Computed values

At the r2SCAN meta-GGA level, NaYGa2Br6 (space group P2_1/c) shows a formation enthalpy of -1.43 eV/atom. At the r2SCAN+rVV10 level, gallium monosulfide (0001) (space group R3m) shows a VBM depth below vacuum (semi-local functional) of 5.63 eV and an electron affinity χ from a semilocal functional of 3.92 eV. In the lab, GaS (P63/mmc) shows an ionisation energy of 6.5 eV. At the r2SCAN+U, scaled to measurement level, cadmium(II) iodate (space group Aea2) shows a r²SCAN+U emission energy E_em of Mn²⁺ of 1.99 eV. At the r2SCAN meta-GGA level, LaCuPb (space group P6_3/mmc) shows a calculated density of 8.76 g cm⁻³, an energy above the lowest-energy combination of other phases of 33 meV per atom, an atomisation energy per atom of 4.08 eV/atom and a total density of states (TDOS) at E_F of 0.16 per eV per atom. According to PBEsol rigid separation, WC on a 2.3 nm/0.7 nm HfO2/SiO2 gate dielectric (3 N in the O plane) has an ideal work of adhesion of 7.09 J/m^2. At the r2SCAN meta-GGA level, La3PbB (310) (space group Pm-3m) shows a surface energy σ of 0.90 J/m^2. According to HSE (33% exact exchange) defect and phase energies in mass action, ZnTe, doped with 10^19 cm⁻³ P, grown at 1000 °C with anion share 0.3 (remark: in holes, at the solubility limit) has a log₁₀(doping limit/cm⁻³) of 19.55. At the r2SCAN+rVV10 level, BaAuAs (space group Cmcm) shows a formation enthalpy of -0.99 eV/atom.